First-principles data

Crystal & Symmetry & Case & Functional & Remark & Result & experimental value \\
\hline
ordered Si$_{0.5}$Ge$_{0.5}$(11-20) surface & P-3m1 & 11.9 Å film, hydrogen-capped & LDA & - & electron affinity 3.77 eV & - \\
ZnTe (zinc telluride) & F-43m & (110) facet, 12.9 Å film & HSE06 & - & calculated electronic band gap 2.63 eV & bulk ZnTe (F-43m): band gap = 2.26 eV (298 K) \\
diamond cubic elemental silicon(110) surface & Fd-3m & 7.7 Å film, hydrogen-capped & PBE & - & ionization potential 4.78 eV & - \\
AgNiIn & I4mm & (100) surface, 7.9 Å film & RPBE & - & work function Φ 4.02 eV & - \\
SrHfO$_{3}$ (strontium hafnium oxide) & Cmcm & N$_{O}$ defect (site 3 of 3), 8.33% N & r2SCAN & doubtful & max. atomic spin moment m$_{s}$ 0.540 Bohr magnetons & - \\
ordered Na$_{0.5}$Li$_{1.5}$S & Fd-3m & F$_{i}^{0}$ defect, 24-atom cell, from the pure elements & LDA & - & ΔE$_{f}$ -2.21 eV & - \\
NbS2 & P63/mmc & neutral S interstitial, 24-atom cell, S-rich & PBE+D3(BJ) & - & ΔE$_{f}$ 1.25 eV & - \\
ordered In$_{0.8}$Al$_{0.2}$As$_{0.4}$Sb$_{0.6}$ & Cm & V$_{In}^{0}$ defect (site 3 of 4), 30-atom cell & PBE & doubtful & total spin magnetic moment of the cell 0.349 Bohr magnetons; max. atomic spin moment m$_{s}$ 0.099 Bohr magnetons & - \\
α-calcium dihydride & - & F$_{i}^{0}$ defect, 24-atom cell & revPBE & doubtful & total spin magnetic moment of the cell 1 Bohr magnetons; max. atomic spin moment m$_{s}$ 0.274 Bohr magnetons & - \\
wurtzite magnesium telluride & - & Ga$_{Mg}$ defect, 5.56% Ga & PBEsol & doubtful & total spin magnetic moment of the cell 0.498 Bohr magnetons; max. atomic spin moment m$_{s}$ 0.115 Bohr magnetons & - \\
Ti1 W1 & Pm-3m & V$_{W}^{0}$ defect, 32-atom cell & r2SCAN & - & density of states N(E) averaged over approximately E$_{F}$ ± 0.4 eV 1.383 states/eV per atom & - \\
Pd2TeSeS2 & P21 & - & LDA & doubtful: it includes the strain energy of another functional's geometry & enthalpy of mixing ΔH$_{mix}$ from the Pca21 end members PdSeS and PdTeS 11.11 meV/atom & - \\
Al2 Cu1 & - & (100)-oriented slab, about 9 Å thick & PW91 & - & calculated electronic band gap 0.00 eV & - \\
C3 Nb1 Ta2 & I4/mmm & N$_{C}$ defect (next to 4 Nb and 2 Ta), 1 in 15 & PET-OMAD-S (machine-learned potential) & - & substitution energy -1.25 eV & - \\
HfPtGe2 & Pmn21 & (100) surface, 7.7 Å film & PBEsol & - & density of states N(E) averaged over approximately E$_{F}$ ± 0.2 eV 0.672 states/eV per atom & - \\
Ga2 Ge2 Sc1 Zr1 & Amm2 & - & LDA & - & density of states N(E) averaged over approximately E$_{F}$ ± 0.2 eV 0.397 states/eV per atom & - \\
Au1 Li1 Sn2(10-10) surface & P-3m1 & 11.3 Å film & r2SCAN & - & density of states N(E) averaged over approximately E$_{F}$ ± 0.2 eV 0.379 states/eV per atom & - \\
PtGe$_{2}$ (platinum digermanide) & Pnnm & (010) facet, 15.5 Å film & optB86b-vdW & - & density of states N(E) averaged over approximately E$_{F}$ ± 0.2 eV 0.448 states/eV per atom & - \\
TaNbW2Se8 & Pmm2 & - & rev-vdW-DF2 & - & density of states N(E) averaged over approximately E$_{F}$ ± 0.4 eV 0.383 states/eV per atom & - \\
ordered Ga$_{0.5}$Al$_{0.5}$P$_{0.5}$Sb$_{0.5}$(11-20) surface & R3m & 6.2 Å film & PBE & - & surface energy per unit area 0.57 J/m2 & - \\
L12 Fe$_{3}$Ge & - & - & revPBE & - & magnetic moment 1.59 μB/atom & saturation moment per atom = 1.65 μB (cubic) \\
ordered In$_{0.5}$Al$_{0.5}$Sb(11-20) surface & R3m & 9.0 Å film & MS2 & - & electron affinity 4.03 eV & - \\
ordered TiSi$_{0.5}$Ge$_{0.5}$ & Pmmm & - & PBEsol & - & enthalpy of formation -0.57 eV/atom & - \\
4H-Ge & P63/mmc & (0001) surface, 6.7 Å film, hydrogen-capped & HSE06 & - & electron affinity 3.72 eV & - \\